Calculated properties

| crystal | space group | system | method | remark | result |
|---|---|---|---|---|---|
| Si(100)-(2×1), with one H on each dimer atom, carrying the product of Si-H* + RuCpEt(CO)2 → Si-RuEt(CO)2* + CpH | - | reaction RuEt(CO)2* + H2 → RuH(CO)2* + C2H6 (with further changes of bonds), 1.18 nm² cell, gas at 10 Pa | transition-state theory on HSE06-D3(BJ)//r²SCAN+rVV10 | not checked against measurements; a lower path may exist | log10 of the reaction probability at 250 °C -2.7 |
| MoI/Mo(321) | - | - | rev-vdW-DF2 | this method missed its lab check; some starts fell apart, so it may be short-lived | formation energy relative to Mo(s), HI(g) and H2(g) -2.23 eV |
| model Ru native oxide: disordered RuO2 overlayer on Ru(0001), 3.8 OH per nm² | - | reaction [C4H9S]* + Ru(tmm)(CO)3 → [C4H9S]Ru(tmm)(CO)2* + CO (Ru(tmm)(CO)3 = tricarbonyl(trimethylenemethane)ruthenium) at a full inhibitor layer of butanethiol (bound by BuSH + OH* → C4H9S* + H2O; 3.8 per nm²), 1.57 nm² cell, gas at 10 Pa | transition-state theory on r²SCAN+rVV10 | not checked against measurements; one patch of a glass that a learned potential made; with estimated vibrations | Arrhenius activation energy referenced to the adsorbed state at 250 °C 1.92 eV; lg(A/s⁻¹) for the forward reaction of the adsorbed reactant, T = 250 °C 12.4; log k (base 10, k in s⁻¹) for the surface reaction from the adsorbed state at 250 °C -6.1; log10(k_rev/s⁻¹) at 250 °C 12.1; log10 of the reaction probability at 250 °C -18.6 |
| gaseous Al(acac)⁺ | - | doublet, cation of: (acetylacetonato)aluminium | ωB97X-D3(BJ) | - | Al–O distance (center to ligand) 1.754 angstrom; angle O-Al-O 99 degrees |
| an isolated pair of neutral N and Ta atoms | - | lowest electronic state found | scalar-relativistic r²SCAN | - | E_HOMO at R = 0.5 Å -3.81 eV; E_HOMO at R = 0.6 Å -3.27 eV; E_HOMO at R = 0.7 Å -3.46 eV; E_HOMO at R = 0.8 Å -3.11 eV; E_HOMO at R = 0.9 Å -2.87 eV; E_HOMO at R = 1 Å -3.70 eV |
| beta-Si3N4 | P63/m | C on Si's site next to C on Si's site, charge -1, spin 1/2, about C1 symmetry, nucleus: Si with 4 N at 1.73 to 1.78 Å, 2.99 Å from the atom with the most spin | HSE | this charge is never the stable one; the isotropic part lacks core polarization | ²⁹Si principal hyperfine coupling constant (smallest in magnitude) -38.3 MHz; intermediate-magnitude principal value of the ²⁹Si hyperfine tensor -38.6 MHz; ²⁹Si A-tensor eigenvalue of greatest magnitude -46.5 MHz |
| gas-phase SiH2Cl2 activation by Ru(CH2CHCH2)2 through oxidative addition to yield RuH(CH2CHCH2)2(SiHCl2) | - | - | ωB97M-V//ωB97X-D3(BJ) | this method missed its lab check on transition metals' reaction enthalpies | ΔH of reaction at 298 K -184.6 kJ/mol; ΔG of reaction at 100 °C and 1 bar -115.8 kJ/mol; ΔG of reaction at 200 °C and 1 bar -97.0 kJ/mol; ΔG of reaction at 300 °C and 1 bar -78.4 kJ/mol; ΔG of reaction at 400 °C and 1 bar -59.8 kJ/mol |
| a Si dangling bond (backed by three O) near the interface of SiO2 on the polar faces of 4H-SiC | - | 4.6 Å into the amorphous SiO2 from interface 1, the Si face, (0001), of 4H-SiC against SiO2, total charge 0, reaction: Si-F + H2O → Si-OH + HF | r²SCAN | one path at one site in one model; a higher saddle may be missing; not checked against measurements | E(TS) w.r.t. isolated passivated site (q = 0) + gas-phase H2O 1.25 eV |
| ZnO in the B4 (wurtzite) structure | - | (0001) film at +2% biaxial strain | r²SCAN | the same calculation in r2SCAN+rVV10 missed its lab check | electronic dielectric constant in the basal plane 4.39; ε_∞,∥ 4.36 |
| zinc-blende GaAs | F-43m | interstitial B | r²SCAN with HSE06 band edges | a lower state may be missing; spin-orbit coupling matters here, and is left out; a charge may not be stable | (+/0) level relative to the valence band maximum 0.94 eV; (+/0) level's depth below the conduction band minimum 0.41 eV; (0/−) level relative to the valence band maximum 1.00 eV; (0/−) level's depth below the conduction band minimum 0.36 eV |
| two-atom system of uncharged P and Ar in free space | - | lowest electronic state found, relative to the separate atoms | scalar-relativistic MP2 | not checked against measurements | pair interaction energy at an interatomic distance of 2.8 Å 0.342 eV; pair interaction energy at an interatomic distance of 3 Å 0.165 eV; pair interaction energy at an interatomic distance of 3.25 Å 0.056 eV; pair interaction energy at an interatomic distance of 3.5 Å 0.010 eV |
| bixbyite In2O3 | Ia-3 | Mg on In's site next to Si on In's site, charge 0, on the In site with 6 O at 2.13 to 2.23 Å, atom: Mg with 5 O at 2.05 to 2.17 Å, part of the defect | HSE06 ΔSCF on r²SCAN geometries | such values missed their lab check, which had only other elements; the frozen core may make Mg's shifts 10 to 20% too large | Mg 2p binding energy minus that of magnesium substituting for indium in charge state -1 0.68 eV |
| thermal ALD of NiSi2 on Si-terminated NiSi2(111) from Ni(iPr-dad)2, then SiHCl3, then H2 | - | doses: 10 Pa for 2 s then 100 Pa for 10 s then 100 Pa for 10 s, with 5 s purges, iPr-dad: 1,4-diisopropyl-1,4-diazabutadiene | a mean-field microkinetic model on rev-vdW-DF2 (worse than guessing on published processes) | this model missed its lab check; growth from the precursor alone may be false; the model has no sink for the precursor's carbon, so any that stays limits growth; some by-products' volatility is assumed; saturation is unsure, as dense layers rebuild the surface; no growth of NiSi2, with solid Si3N4 favoured; that may be false, as this functional puts deposition too far uphill | net areal density of Ni atoms added per cycle at 100 °C 0.00 atoms/nm²; net areal density of Si atoms added per cycle at 100 °C 0.00 atoms/nm² |
| wurtzite AlN with 16.7% La on the cation sublattice, the La atoms occupying only every other basal plane | - | stress-free, Al40La8N48 cell | r²SCAN+rVV10 | - | mean Z*_⊥(Al), perpendicular to c 2.62 e; mean Born dynamical charge of Al along [0001] or [001] (c axis) 2.71 e; mean Z*_⊥(La), perpendicular to c 3.89 e; mean Born dynamical charge of La along [0001] or [001] (c axis) 3.70 e; mean Z*_⊥(N), perpendicular to c -2.83 e; mean Born dynamical charge of N along [0001] or [001] (c axis) -2.87 e |
| two-atom system of uncharged C and Pb in free space | - | lowest electronic state found, head-on collision, by centre-of-mass energy | scalar-relativistic r²SCAN | not checked against measurements; lacks spin-orbit coupling, which matters here | r_min at 1 eV 1.589 angstrom; r_min at 3 eV 1.506 angstrom; r_min at 10 eV 1.347 angstrom; r_min at 30 eV 1.146 angstrom; r_min at 100 eV 0.895 angstrom |
| alpha-quartz SiO2 | P3_221 | Al_{Si}-F_{i} complex, charge +1, spin 1/2, about C1 symmetry, nucleus: O with 2 Si at 1.60 to 1.63 Å, 2.52 Å from the atom with the most spin | HSE | a lower, rearranged state exists; HSE06, which gave the structure, may spread the hole too far | site-projected net spin of p character (PAW sphere) 0.089 electrons |
| BBB/Ir(111) | - | - | rev-vdW-DF2 | this method missed its lab check | formation energy relative to BH3(g) and H2(g) -4.16 eV |
| WOCl3* → WOCl2* + Cl* on W(110) | - | - | harmonic transition-state theory on RPBE//rev-vdW-DF2 | further bonds break past the saddle | lg(k_fwd/s⁻¹) at 200 °C 7.4; lg(k_fwd/s⁻¹) at 300 °C 8.3; lg(k_fwd/s⁻¹) at 400 °C 9.0; log₁₀(k_−1/s⁻¹), reverse step, per site with θ = 1 for each reacting adsorbate, T = 300 °C 5.2 |
| an N dangling bond (backed by two Si) near the interface of Si3N4 on Si(001) | - | 1.6 Å into the amorphous Si3N4 from interface 2, total charge 0, reaction: N• + H2 → N-H + H | r²SCAN | one path at one site in one model; the bonds that change differ from those named; the released atom ends up bonded, not free; a carrier stays in the bands, so the reacting atoms have another charge; not checked against measurements | activation energy of the forward reaction 0.20 eV; reverse energy barrier 0.57 eV; energy of reaction (final minus initial state) -0.37 eV |
| bare TiN(100) | - | reaction Mo(NtBu)2(NMe2)2 → Mo(NtBu)2(NMe2)* + NMe2* (Mo(NtBu)2(NMe2)2 = bis(tert-butylimido)bis(dimethylamido)molybdenum) at a full inhibitor layer of butanal (bound by butanal → C4H7O* + ½ H2; 5.6 per nm²), less one molecule per cell,, 1.78 nm² cell | rev-vdW-DF2//r²SCAN+rVV10 | not checked against measurements; a product has no bond to the surface, and might desorb | energy of the adsorbed products relative to the separated reactants 0.69 eV |
| amorphous Ga-Zn oxide (Ga:Zn = 2:1) | - | O atom (neighbours Ga at 1.85 Å (which has 5 O), Ga at 1.86 Å (5 O), Zn at 1.87 Å (4 O)), defect-free, quenched sample 2 | r²SCAN | not checked against measurements; a learned potential made the glass | initial-state O 1s core-level binding energy shift relative to the O average in the defect-free film -0.40 eV |
| Ti_Si at the (131) twin boundary in C54 TiSi2 | - | one antisite atom per 0.73 nm², with a the shortest axis and c the longest | GGA-PBEsol | not checked against measurements | energy change on moving the solute from a substitutional site in bulk TiSi2 to the most stable segregation site -0.97 eV |
| amorphous In-Ga-Zn oxide (In:Ga:Zn = 5:1:6) | - | O atom (bonded to 2 In and 2 Zn; 2.42 Å from the defect) at interstitial H (charge -1; as a hydroxyl; nearest metals Zn at 2.3 Å, Zn at 2.4 Å, Zn at 2.8 Å, Zn at 2.8 Å and In at 2.8 Å) | LAK on r²SCAN geometries | such values missed their lab check; a learned potential made the glass; it may ionize in a larger cell; metals trap two of the electrons, and in HSE06 such forms are almost never as stable as charge +1; includes a lasting rearrangement of the glass | ¹⁷O NMR quadrupolar coupling parameter C_Q -1.79 MHz |
| CO on Ge(100)-(2×1) with each dimer atom capped by a single H | - | coverage 0.78 per nm², intact | HSE06-D3//r²SCAN+rVV10 | not checked against measurements | E_slab+ads − E_slab − E_ads,free -0.21 eV |
| amorphous In-Ga-Zn oxide (In:Ga:Zn = 1:1:2) | - | O atom (of a hydroxyl; neighbours Zn at 2.03 Å (which has 5 O), Zn at 2.07 Å (4 O), In at 2.48 Å (6 O); H at 0.970 Å; 0.97 Å from the defect) at interstitial H (charge -1; as a hydroxyl; nearest metals Zn at 2.4 Å, Zn at 2.5 Å, Zn at 2.6 Å, In at 2.8 Å and Zn at 3.1 Å) | r²SCAN | not checked against measurements; a learned potential made the glass; it may ionize in a larger cell; metals trap two of the electrons, and in HSE06 such forms are almost never as stable as charge +1; without the cell's charged background, about 0.2 eV higher per unit of positive charge; with the core hole its sign may differ | initial-state O 1s core-level binding energy shift relative to the O average in the defect-free film 0.49 eV; change in the atom's initial-state O 1s binding energy on introducing the defect 0.68 eV |
| Al(C2H5)2I adsorbed on the Al-terminated Al3Ti(110) surface | - | - | rev-vdW-DF2 | this method missed its lab check on binding energies; some starts fell apart, so it may be short-lived | free energy of adsorption with harmonic vibrational contributions at 200 °C and 10 Pa 0.01 eV; free energy of adsorption with harmonic vibrational contributions at 300 °C and 10 Pa 0.29 eV; free energy of adsorption with harmonic vibrational contributions at 400 °C and 10 Pa 0.57 eV |
| a-SiCN:H (21 at.% H, Si46N32C26H28) | - | one Kr atom, at one cell's bottleneck, in a ring of 9 Si, 4 C and 5 N atoms, centred 1.28 Å from the nearest atom of the undisturbed glass, closest contact Kr to H 2.17 Å | transition-state theory on r²SCAN+rVV10 | not checked against measurements; the glass is a bond-switching model; uncertain by an order of magnitude or more; a real film may be far more permeable | log10 permeability coefficient (mol m⁻¹ s⁻¹ Pa⁻¹) for that cell at 25 °C, dilute gas -73.6; log10 permeability coefficient (mol m⁻¹ s⁻¹ Pa⁻¹) for that cell at 200 °C, dilute gas -51.7; log10 permeability coefficient (mol m⁻¹ s⁻¹ Pa⁻¹) for that cell at 400 °C, dilute gas -40.7 |
| initially bare NiSi(010), in the setting Pnma, whose b is the shortest axis, after adsorbing 10.6 H per nm² | - | 1.13 nm² cell | r²SCAN+rVV10 | a rebuilt layer, which a real surface needn't reach; from a provisional projection; the starting surface has a lower form | mean ICOHP per H–Si bond, added H with 1 Si neighbours -5.95 eV; mean BO(H–Si) by ICOBI, added H bonded to 1 Si 0.85 |
| trigonal Ta2N | P-31m | Cl at a vacancy trap on the Ta sublattice, Cl next to 5 Ta and 4 N | r²SCAN | not checked against measurements; the lowest interstitial has a host atom off its site, which may take a high barrier to reach | binding energy of interstitial chlorine to the vacancy excluding ZPE (positive for attraction) 4.79 eV; E_b of interstitial Cl to the vacancy (with ZPE, E_b > 0 for attraction) 4.81 eV |
| tetragonal P42/nmc Hf0.5Zr0.5O2 co-doped with Al on 3.12% of cation sites and F on 1.56% of anion sites | - | stress-free, one quasi-random Zr16Hf15AlO63F cell | HSE06 on r²SCAN+rVV10 geometries | not checked against measurements | ΔE_HOMO relative to the polar Pca2_1 phase, aligned at the anions -0.13 eV; ΔE_CBM vs polar Pca21 phase (anion alignment) 0.06 eV |
| Pca2₁ ZrO2 with 18.8% Ti on the cation sites | - | stress-free, one quasi-random Zr26Ti6O64 cell, single domain, axis 1 the long one and 3 along the polarization as counted from fluorite | DFT-LDA | not checked against measurements | C44 78 GPa; C55 75 GPa; C66 122 GPa |
| the fcc Rh(111) / Al-terminated θ-CuAl2(110) junction | - | listed from the bottom up, matched at 3:1 surface cells, strained by up to 2.6%, close-packed rows parallel | r²SCAN | an idealized interface | interlayer spacing between the lower Rh and the upper CuAl2 1.66 angstrom; shortest interfacial Rh–Al bond length, lower Rh to upper CuAl2 2.40 angstrom; shortest interfacial Rh–Cu bond length, lower Rh to upper CuAl2 2.67 angstrom |